First-principles data

Compound; Symmetry; Case; Functional; Remark; Result
InGaZnO4 (amorphous, low density, 4.75 g/cm³); -; O atom (neighbours Ga at 1.87 Å (which has 4 O), Ga at 1.88 Å (4 O), Zn at 1.91 Å (4 O)), defect-free quenched configuration #5, spectral broadening 1 eV, measured ZnO peak used as the energy calibration standard; r²SCAN with half a core hole; "not checked against measurements; a learned potential made the glass"; "O K-edge XANES peak height (absolute cross section, peak 1 of 2) 1.41 Mb; oxygen K-edge photoabsorption cross section at peak 2 of 2 1.26 Mb"
ionizing collision of an electron with a free NbF5(OH2) molecule producing NbF4(OH2) + F⁺ + 2e; -; -; CCSD(T)//ωB97X-D3(BJ); not checked against measurements; thermodynamic threshold (T = 0 K) 22.75 eV
amorphous Ga2O3; -; "O atom (bonded to 3 Ga; 3.15 Å from the defect) at interstitial H (charge -1; as a hydroxyl; nearest metals Ga at 2.4 Å, Ga at 2.4 Å, Ga at 2.5 Å, Ga at 3.0 Å and Ga at 3.2 Å)"; LAK on r²SCAN geometries; "such values missed their lab check; a learned potential made the glass; metals trap two of the electrons"; C_Q (e²qQ/h) of ¹⁷O 5.74 MHz
gaseous InMe3; -; name: trimethylindium (TMIn); G0W0@ωB97X-D3(BJ)//ωB97X-D3(BJ); not checked against measurements; "binding energy of occupied level 2, counted from the highest, with levels of like energy grouped 12.9 eV; binding energy of occupied level 3, counted from the highest, with levels of like energy grouped 13.6 eV; binding energy of occupied level 4, counted from the highest, with levels of like energy grouped 21.4 eV; binding energy of occupied level 5, counted from the highest, with levels of like energy grouped 23.8 eV; binding energy of occupied level 6, counted from the highest, with levels of like energy grouped 23.8 eV"
acetic acid adsorbed on fluorinated monoclinic ZrO2(001), with 7.5 bridging F per nm²; -; molecularly adsorbed at 0.93 per nm²; r²SCAN+rVV10; -; "length of the shortest adsorbate-to-surface O-Zr bond 2.22 angstrom; closest H···O hydrogen-bonding contact from adsorbate O-H to the acceptor O 1.50 angstrom; largest adsorption-induced change in O-H bond length 0.067 angstrom; largest adsorption-induced change in C-O bond length -0.065 angstrom; largest Δr(C–C) upon adsorption -0.009 angstrom"
CHC(C)N adsorbed on Co/Si-terminated CoSi2(110); -; -; RPBE//rev-vdW-DF2; the same calculation in rev-vdW-DF2 missed its lab check; E_form (ref. CH4(g), NH3(g), H2(g)) 5.42 eV
gas-phase dissociative electron attachment e⁻ + La(NEtMe)2(OH) → La(NEtMe)2⁻ + OH; -; -; PBE0-D3(BJ)//ωB97X-D3(BJ); not checked against measurements; thermodynamic threshold (T = 0 K) 4.54 eV
(10-14) facet of MgCl2; -; reaction Mg* + Cl* + CH3SH(g) → Mg(SCH3)* + HCl(g) at a top Mg atom (originally bonded to 5 Cl), 1.56 nm² supercell; rev-vdW-DF2//r²SCAN+rVV10; not checked against measurements; energy change on ligand uptake 0.60 eV
elementary step AlH(CH3)2Cl* → AlH(CH3)2* + Cl* on the Al/Cu-terminated θ-CuAl2(101) surface; -; -; harmonic transition-state theory on optB88-vdW//rev-vdW-DF2; "the same calculation in rev-vdW-DF2 missed its lab check on barriers; a bond is so stretched that an adsorbate may be little more than its pieces"; "log10 of the forward rate constant in s⁻¹ at 200 °C 9.8; log10 of the forward rate constant in s⁻¹ at 300 °C 10.3; log10 of the forward rate constant in s⁻¹ at 400 °C 10.7"
InAl3As4; P-43m; Gd on Al's site, an ordered alloy, in the growth that favours it most, with chemical potentials relative to the elements of -2.83 eV for Gd and -0.47 eV for Al; r²SCAN with HSE06 band edges; "the guest's 4f shell is frozen; not checked against measurements"; "E_f(q = 0, E_F = E_VBM) 1.96 eV; formation energy for E_F in the middle of the band gap 1.96 eV"
polar orthorhombic HfO2; Pca2_1; (Ti_Hf + H_i) complex, charge -3, spin 1, about C1 symmetry, nucleus: Ti with 7 O at 2.18 to 2.41 Å, part of the defect and with the most spin; HSE06; the electron may be partly the host's own; "∫(ρ↑ − ρ↓) dV over the atom's Voronoi cell 1.682 electrons; N_s↑ − N_s↓ in the atom's PAW sphere 0.008 electrons; l = 1 component of the spin population in the atom's PAW sphere 0.010 electrons; N_d↑ − N_d↓ in the atom's PAW sphere 1.583 electrons"
monoclinic Hf0.5Zr0.5O2, space group P21/c, doped with barium (6.25% of cation sites) and containing 3.12% compensating oxygen vacancies; -; in-plane lattice fixed to the polar phase's (111) plane at 0% biaxial strain, most stable orientation of this phase, one Hf15Zr15Ba2O62 special quasirandom structure; LDA; not checked against measurements; energy relative to the polar orthorhombic Pca2_1 film 77.1 meV per formula unit
AlH2(hfac) adsorbed on Al/Cu-terminated η2-CuAl(001) (axes b < c < a); -; hfac: hexafluoroacetylacetonate; rev-vdW-DF2; -; "change in zero-point vibrational energy (ZPVE) upon adsorption -0.02 eV; q_Bader(ads) -1.99 e; ΔΦ upon adsorption (1 adsorbate per 1.48 nm²) 0.68 eV; harmonic ν_max of the adsorbate 3105 cm-1"
hexagonal GaN; P6_3mc; B substituting for Ga at a c-type threading screw dislocation (TSD), b = [0001], line direction [0001], lowest-energy core found, one defect every 10.4 Å along the line; HSE06 on r²SCAN geometries; "the same calculation in r2SCAN missed its lab check in Si; the core shifts or is rebuilt, so it depends on the defects' spacing"; "defect–dislocation binding energy at E_F = E_V + 1.36 eV, positive for attraction 3.07 eV; defect–dislocation binding energy at E_F = E_V + 3.07 eV, positive for attraction 2.69 eV"
the reaction Ti(N(CH3)2)2Cl2* → Ti(N(CH3)2)2Cl* + Cl* on Al-terminated Al3Ti(110) precovered with 17.1 H per nm²; -; 1.4 nm² cell; harmonic transition-state theory on optB88-vdW//rev-vdW-DF2; "the same calculation in rev-vdW-DF2 missed its lab check on clean surfaces' barriers; the barrier may be far too high, as the path may not begin at the reactant's lowest pose; the layer rearranges into a higher form than its reference, and a lower one may exist; the search may have missed a lower arrangement of the layer; any barrier to entering the layer is left out; may be too fast, as any rise to the separated fragments isn't counted"; log10 γ (reaction probability per gas-phase collision with the surface, no blocking by the layer, 300 °C) 0.0
α-quartz SiO2; -; (N_O + Na_i) complex, charge -1, spin 1/2, about C1 symmetry, nucleus: O with 2 Si at 1.59 to 1.76 Å and 1 Na at 2.27 Å, 1.76 Å from the atom with the most spin; HSE06; this charge is never the stable one; "isotropic hyperfine interaction with the oxygen-17 nucleus -169 MHz; ¹⁷O anisotropic hfi parameter (A∥ − a)/2 -16.1 MHz; eQV_zz/h at the ¹⁷O nucleus -4.80 MHz; η_EFG 0.35; ∫(ρ↑ − ρ↓) dV over the atom's Voronoi cell 0.120 electrons; N_s↑ − N_s↓ in the atom's PAW sphere 0.018 electrons"
theta-TaN; P-6m2; V_N-mediated C_N diffusion, path: the lowest for long-range travel within one plane; PBEsol; "a rival form or path lies close; a doubtful electronic state; not checked against measurements"; "activation energy for migration under hydrostatic strain, volume change -1.5% 4.194 eV; activation energy for migration under hydrostatic strain, volume change +1.5% 4.058 eV; diffusion barrier at -2% equibiaxial strain in the (001) plane 4.449 eV; diffusion barrier at +2% equibiaxial strain in the (001) plane 3.714 eV; activation energy for migration in the most favorable orientation, uniaxially stressed along [100] to -1% strain 4.125 eV; activation energy for migration in the most favorable orientation, uniaxially stressed along [100] to +1% strain 3.994 eV"
zinc-blende GaAs; F-43m; Sn on Ga's site next to a vacancy of Ga, charge -1, spin 1/2, about C1 symmetry, nucleus: As with 3 Ga at 2.42 to 2.45 Å, 3.65 Å from the atom with the most spin; HSE06; "probably depends on the cell's size; sensitive to the k-mesh; the isotropic part lacks core polarization; in a test radical the isotropic part was over 25% off the all-electron value"; "isotropic part of the ⁷⁵As hyperfine interaction 116 MHz; ⁷⁵As anisotropic hyperfine constant b (A∥ = a + 2b) 17.6 MHz"
clean InP(110); -; reaction H2 → H* + H* (dissociative adsorption), 1.47 nm² supercell; ωB97M-V//r²SCAN+rVV10; not checked against measurements; "ΔE_ads before reaction (negative if bound) -0.12 eV; product energy referenced to the separated reactants 0.07 eV; reaction energy at the most stable site found, from separated reactants to product -0.38 eV"
orthorhombic IrSi; Pnma; Sn_Si center, Δμ_i ≤ 0 and vacancy E_f ≥ 0 as the only bounds on the rich limits, no limits from other compounds; r²SCAN; not checked against measurements; "solution energy of Sn under Ir-rich conditions, relative to bulk Sn -0.09 eV; solution energy of Sn under Si-rich conditions, relative to bulk Sn 1.37 eV"
LiF(100); -; ligand transfer F* + Htfac → tfac* + HF (tfac = trifluoroacetylacetonate), which hands tfac to a top Li atom (originally bonded to 5 F), 1.18 nm² cell; HSE06-D3(BJ)//r²SCAN+rVV10; "r2SCAN+rVV10 missed its lab check on barriers; a higher saddle may lie on the way; a lower path may exist; the barrier may be largely the molecule's release from another site; the saddle may be that of another motion"; "energy barrier from the adsorbed state 1.92 eV; transition-state energy relative to the separated reactants 1.14 eV; reverse activation barrier relative to the adsorbed products 0.19 eV"
gallium zinc oxide (amorphous, 1 Ga per 2 Zn); -; Zn atom (bonded to 4 O at 1.85 to 2.09 Å), quenched, defect-free, sample ID 5; HSE06 on r²SCAN geometries; "such values missed their lab check; a learned potential made the glass"; nuclear quadrupole coupling constant C_Q of ⁶⁷Zn 27.8 MHz
2H-MoSe2 (P63/mmc) with Sb on 6.25% of the Se sites (2.0×10²¹ cm⁻³); -; bulk layered crystal, periodic array of neutral dopants, at the undoped r2SCAN+rVV10 lattice; r²SCAN on r²SCAN+rVV10 geometries; not checked against measurements; SOC correction to E_V − E_F in a rigid-band model of the pristine host at equal hole density -0.015 eV
zinc-blende ZnS; F-43m; interstitial Ag; HSE06; "a lower state may be missing; a charge may not be stable; a further charge may be stable; this method missed its lab check"; "upper limit of the stable charge-state range 1 e; lowest stable defect charge state -1 e"